Calculated properties

Within isotropic Eliashberg theory in r2SCAN, hexagonal LaAgCd (P-62m, hexagonal) is found to have a r2SCAN superconducting transition temperature from isotropic Eliashberg theory of 3.4 K.
Within isotropic Eliashberg theory in r2SCAN, trigonal Th4Si3Te2 (P-3m1, trigonal) is found to have a r2SCAN superconducting transition temperature from isotropic Eliashberg theory of 0.0 K.